According to r2SCAN+rVV10, CrMn2Ni (Fm-3m) has a net moment of 3.01 μB/atom. According to rVV10, ordered HfS$_{1.5}$Te$_{0.5}$ (P3m1) has a lowest optical phonon at the zone centre (negative if imaginary) of 21.41 cm⁻¹.